{"formula": "MgZnSe2", "sg": "Pmn21", "xc": "HSE06", "theoretical band gap [eV]": 2.98}
{"formula": "Al2SnS4", "sg": "C2/c", "xc": "HSE06", "theoretical band gap [eV]": 2.66}
{"formula": "MnF2", "sg": "Pnma", "xc": "r²SCAN+U", "highest magnetic moment on any atom [μ_B]": 4.28, "magnetization [T]": 0.00, "energy gain of the FM state over the most stable alternative spin configuration [meV per magnetic atom]": -12, "experimental value": "MnF2 (rutile, P42/mnm): ordered moment 5 μB (for Mn)"}
{"formula": "PtTe8", "sg": "Fmmm", "xc": "r2SCAN", "energy width of the hyperbolic regime [eV]": 0.00, "C* value in CIELAB colour space": 2, "CIE L*": 87, "a* (redness/greenness)": 1, "CIE 1976 colour parameter b*": 2, "minimum plasma energy over polarizations [eV]": 1.21}
{"formula": "CuPdO2", "sg": "P42/mmc", "case": "temperature: 300", "xc": "r²SCAN+U", "remark": "without scattering by spins", "phonon thermal conductivity κph in the direction where it is highest, from the Boltzmann equation with r2SCAN+U at 300 K [W/(m·K)]": 53.44, "orientation-averaged κph at 300 K with all elements monoisotopic (Boltzmann transport, r2SCAN with a Hubbard U correction) [W/(m·K)]": 55.51, "a-axis lattice thermal conductivity κ_lat at 300 K (r2SCAN+U, phonon BTE) [W/(m·K)]": 51.99, "lattice contribution to the thermal conductivity along b at 300 K (Peierls–Boltzmann equation, r2SCAN with a Hubbard U correction) [W/(m·K)]": 51.99, "κL along c at 300 K (r2SCAN+U, phonon BTE) [W/(m·K)]": 53.44}
{"formula": "Cu2CdO4", "sg": "I41/a", "xc": "r²SCAN+U", "cell volume per atom [Å³ per atom]": 10.7}
{"formula": "In4Sn", "sg": "I4/m", "xc": "r²SCAN+rVV10", "crystal density [g/cm3]": 7.39, "cohesive energy (E_coh) [eV per atom]": 2.77, "density of states at the Fermi energy [per eV per atom]": 0.45}
{"formula": "RbBa2HfO4F(101) surface", "sg": "I4/mcm", "xc": "r2SCAN", "surface formation energy [J m⁻²]": 0.58}
{"formula": "Cs2NaErF6", "sg": "Fm-3m", "xc": "r²SCAN, at 300 K with vibrations", "equilibrium volume at 300 K (r2SCAN + phonons) [Å³ per atom]": 18.69}
{"formula": "Cl2O", "sg": "Imm2", "xc": "the Bethe-Salpeter equation for an X-ray absorption spectrum (on r²SCAN's bands)", "BSE absorption cross-section at the first O K-edge peak [Mb]": 4.26}
{"formula": "Y2SnS4", "sg": "R-3m", "xc": "HSE06", "theoretical band gap [eV]": 1.99}
{"formula": "HfWRe2N6", "sg": "Cmcm", "xc": "HSE06", "theoretical minimum vertical gap between the valence and conduction bands [eV]": 0.47}
{"formula": "Li3NiS8", "sg": "R-3", "xc": "r2SCAN", "theoretical band gap [eV]": 0.00}
{"formula": "Cs2PdC2", "sg": "P-3m1", "case": "temperature: 300", "xc": "r2SCAN", "lattice contribution to the c-axis thermal conductivity at 300 K from Boltzmann transport theory at the r2SCAN level [W/(m·K)]": 11.43}
{"formula": "TiGe2O6", "sg": "P42/mnm", "case": "temperature: 300, grain: 20, mass of: Ti, mass: 54.9", "xc": "Boltzmann equation in r²SCAN, with Ti's mass set to 54.9", "average lattice thermal conductivity at 300 K for a grain size of 20 nm (BTE, r2SCAN, atomic mass of one element modified) [W/(m·K)]": 7.03}
{"formula": "MgCd2GeTe2Se2", "sg": "P3m1", "xc": "r²SCAN+rVV10", "cell volume per atom [Å³ per atom]": 28.9}
{"formula": "Ta4As3(101) surface", "sg": "C2/m", "xc": "r²SCAN+rVV10", "WF [eV]": 4.18}
{"formula": "Sc2SeS2", "sg": "Immm", "xc": "r2SCAN", "κL along the highest-κ direction at 300 K (r2SCAN, BTE) [W/(m·K)]": 12.73}
{"formula": "RbTlIn2Se4", "sg": "I422", "case": "temperature: 600, bands: hse06, carriers: electrons, doping: 19", "xc": "AMSET without the carriers' screening of phonons (r²SCAN's bands fitted to HSE06's, with spin-orbit coupling)", "μe (AMSET, 600 K) [cm²/(V s)]": 8, "μe (AMSET, 600 K, second-best axis) [cm²/(V s)]": 7, "relative contribution of polar optical phonons to electron scattering in the pure crystal at 600 K [%]": 97, "polar optical phonon scattering rate of electrons in the pure crystal at 600 K [per ps]": 426.3, "AMSET carrier mobility at an n-type doping level of 10¹⁹ cm⁻³ and T = 600 K [cm²/(V s)]": 8, "n-type electrical conductivity from AMSET at a carrier density of 10¹⁹ cm⁻³ and T = 600 K [S/cm]": 13}
{"formula": "SnO2", "sg": "C2/m", "case": "temperature: 300", "xc": "r2SCAN", "r2SCAN-BTE orientationally averaged lattice thermal conductivity at 300 K in the isotopically pure limit [W/(m·K)]": 27.45, "four-phonon scattering fraction for heat-carrying modes at 300 K from the Boltzmann transport equation with r2SCAN [%]": 4.0, "phonon mean free path at which the normalized cumulative κL reaches 0.5 (BTE with r2SCAN, T = 300 K) [nm]": 78.6}
{"formula": "B3O3F3", "sg": "R-3c", "xc": "r²SCAN+rVV10", "total magnetic moment per atom [Bohr magnetons per atom]": 0.00}
{"formula": "Fe3GePo2", "sg": "P63/mmc", "xc": "r2SCAN", "theoretical band gap [eV]": 0.00}
{"formula": "BaSr7Ac8Ga8Ti8O48", "sg": "F-43m", "case": "non-spin-polarized", "xc": "PBE0", "crystal density [g/cm3]": 7.37}
{"formula": "NaW2SbO8", "sg": "P1", "xc": "r2SCAN", "heat of formation [eV per atom]": -2.10}